Computed values

crystal	system	functional	shortest Si–O bond length [Å]	maximum Si–O bond length [Å]	Si-C bond distance [Å]
α-cristobalite SiO2(101) slab with 4.9 Si-bound CH3 per nm² of surface	surface Si atom (bonded to 3 O and C; 1.7 Å below the surface's top heavy atom; one of 4 alike)	r2SCAN+rVV10	1.62	1.63	1.84